Computed values

Crystal & Space group & Case & Functional & Remark & Result \\
\hline
MoMn2Co & Fm-3m, No. 225 & - & BEEF-vdW & doubtful & D(E) averaged from about 0.4 eV below to about 0.4 eV above EF 0.600 states/eV per atom; degree of spin polarisation around EF 11.41 %; maximum spin magnetic moment on a single atom 2.143 μB \\
Pt7ZnSi2 & I4/mmm, No. 139 & neutral Si_i, 30-atom cell & DFT (PBEsol) & - & D(E) averaged from about 0.4 eV below to about 0.4 eV above EF 0.380 states/eV per atom \\
Mg2PdBi & P4/mmm, No. 123 & neutral Pd_Bi, 32-atom cell & DFT (r2SCAN) & - & D(E) averaged from about 0.4 eV below to about 0.4 eV above EF 0.326 states/eV per atom \\
Ru2CoNi2Al5 & P4/mmm, No. 123 & Fe_Ru, 1 in 8 & r2SCAN+rVV10 & - & D(E) averaged from about 0.4 eV below to about 0.4 eV above EF 0.397 states/eV per atom; degree of spin polarisation around EF -1.89 %; total spin magnetic moment of the cell 5.074 μB; maximum spin magnetic moment on a single atom 2.686 μB \\
Nb10Ga6C & P-31m & Ti substituting for Nb (site 1 of 3), 1 in 30 & hybrid DFT (HSE06) & - & D(E) averaged from about 0.4 eV below to about 0.4 eV above EF 0.457 states/eV per atom \\
Sc3Rh2Pt & P4/mmm, No. 123 & - & DFT (r2SCAN) & - & D(E) averaged from about 0.4 eV below to about 0.4 eV above EF 0.462 states/eV per atom \\
HfZr7N8 & P-6m2 & O substituting for N (site 1 of 4), 4.17% O & r2SCAN+SOC & - & D(E) averaged from about 0.4 eV below to about 0.4 eV above EF 0.266 states/eV per atom \\
Y3PdZn3Si2 & P31m & neutral Zn vacancy, 27-atom cell & DFT-LDA & - & D(E) averaged from about 0.4 eV below to about 0.4 eV above EF 0.445 states/eV per atom \\
MnAl12 & Im-3, No. 204 & Co_Al, 8.33% Co & optB88-vdW & - & D(E) averaged from about 0.4 eV below to about 0.4 eV above EF 0.493 states/eV per atom \\
Sr2Pd3AlSi4 & C222, No. 21 & Pt_Pd (5-fold site), 1 in 9 & MVS & - & D(E) averaged from about 0.4 eV below to about 0.4 eV above EF 0.344 states/eV per atom \\
δ′-NbN & - & La_Nb, 1 in 18 & DFT (r2SCAN) & - & D(E) averaged from about 0.4 eV below to about 0.4 eV above EF 0.259 states/eV per atom \\
Ti3Mn8Al & P3m1, No. 156 & neutral V_Mn (site 1 of 4), 36-atom cell & DFT (PBEsol) & - & D(E) averaged from about 0.4 eV below to about 0.4 eV above EF 1.128 states/eV per atom; degree of spin polarisation around EF 2.98 %; total spin magnetic moment of the cell 4.294 μB; maximum spin magnetic moment on a single atom 1.436 μB \\
YAuBi2 & P4/mmm, No. 123 & - & vdW-DF3-opt1 & - & D(E) averaged from about 0.4 eV below to about 0.4 eV above EF 0.490 states/eV per atom \\
HgPo & Fm-3m, No. 225 & - & OFR2 & - & D(E) averaged from about 0.4 eV below to about 0.4 eV above EF 0.556 states/eV per atom \\
Mg2Ni3As & P63/mmc, No. 194 & In_Mg, 1 in 12 & r2SCAN+SOC & - & D(E) averaged from about 0.4 eV below to about 0.4 eV above EF 0.490 states/eV per atom \\
Ge3Si2C & P3m1 & neutral C-on-Ge antisite (next to 3 Ge and 1 Si), 24-atom cell & DFT (r2SCAN) & - & D(E) averaged from about 0.4 eV below to about 0.4 eV above EF 0.106 states/eV per atom \\
L12 NbRu3 & - & Si_Nb, 12.5% Si & optB88-vdW & - & D(E) averaged from about 0.4 eV below to about 0.4 eV above EF 1.078 states/eV per atom \\
MnNiS4 & Imma, No. 74 & N_S (next to 2 Mn and 1 Ni), 6.25% N & HISS & not the ground state & D(E) averaged from about 0.4 eV below to about 0.4 eV above EF 0.131 states/eV per atom; degree of spin polarisation around EF 97.95 %; total spin magnetic moment of the cell 11 μB; maximum spin magnetic moment on a single atom 3.516 μB \\
NiIn2Te4 & C2 & - & DFT (PBEsol) & - & D(E) averaged from about 0.4 eV below to about 0.4 eV above EF 0.685 states/eV per atom \\
Ta2CoSi2 & C2/m & Ni substituting for Co, 1 in 6 & DFT (PBEsol) & - & D(E) averaged from about 0.4 eV below to about 0.4 eV above EF 0.489 states/eV per atom \\
Hf2TiNbSi8 & C222, No. 21 & - & DFT (PBEsol) & - & D(E) averaged from about 0.4 eV below to about 0.4 eV above EF 0.264 states/eV per atom \\
Fe2Pt5Ni3 & P4/mmm, No. 123 & - & DFT (r2SCAN) & - & D(E) averaged from about 0.4 eV below to about 0.4 eV above EF 0.908 states/eV per atom; degree of spin polarisation around EF -62.10 %; maximum spin magnetic moment on a single atom 3.312 μB \\
Li2CuAgO4 & Pmm2, No. 25 & - & rSCAN & - & D(E) averaged from about 0.4 eV below to about 0.4 eV above EF 0.390 states/eV per atom \\
Ca2BiSb2 & C2/m, No. 12 & - & DFT (r2SCAN) & - & D(E) averaged from about 0.4 eV below to about 0.4 eV above EF 0.393 states/eV per atom \\
Pd5HgAs & P4/mmm, No. 123 & - & hybrid DFT (HSE06) & - & D(E) averaged from about 0.4 eV below to about 0.4 eV above EF 0.288 states/eV per atom \\
Mn6GeSi & P4/mmm, No. 123 & neutral Ge_Mn (next to 8 Mn and 4 Si), 32-atom cell & DFT (r2SCAN) & doubtful: the cells may be in different spin or electronic states, so their differences needn't come from the stated change & D(E) averaged from about 0.4 eV below to about 0.4 eV above EF 0.633 states/eV per atom; degree of spin polarisation around EF -35.11 %; total spin magnetic moment of the cell 60.25 μB; maximum spin magnetic moment on a single atom 3.459 μB \\
Mg3La2Zn3 & R3m, No. 160 & Al_Zn (site 1 of 3), 1 in 12 & DFT (PBEsol) & - & D(E) averaged from about 0.4 eV below to about 0.4 eV above EF 0.451 states/eV per atom \\
HfNiCuIn & P-3m1, No. 164 & neutral Ni_Cu, 32-atom cell & hybrid DFT (HSE06) & - & D(E) averaged from about 0.4 eV below to about 0.4 eV above EF 0.403 states/eV per atom \\
ZrTiPdIn & P4mm & neutral In vacancy, 32-atom cell & MVS & - & D(E) averaged from about 0.4 eV below to about 0.4 eV above EF 1.098 states/eV per atom \\
La2AsSe & C2/c, No. 15 & - & hybrid DFT (HSE06) & - & D(E) averaged from about 0.4 eV below to about 0.4 eV above EF 0.335 states/eV per atom \\
ErPdCu4 & F-43m, No. 216 & Li_Pd, 1 in 4 & DFT (r2SCAN) & - & D(E) averaged from about 0.4 eV below to about 0.4 eV above EF 0.734 states/eV per atom; degree of spin polarisation around EF -34.92 %; total spin magnetic moment of the cell 12.51 μB; maximum spin magnetic moment on a single atom 2.931 μB \\
PdNb2S4Se2 & C2/m, No. 12 & - & r2SCAN+D3(BJ) & - & D(E) averaged from about 0.4 eV below to about 0.4 eV above EF 0.156 states/eV per atom \\